Calculated properties

In3 Ir1 Ti12 [No. 123]; r2SCAN; field gradient Vzz (Ir): 21.7 ×10²¹ V/m²; field gradient's asymmetry (Ir): 0.00; quadrupole coupling size (Ir): 428 MHz; highest NQR line (Ir): 214 MHz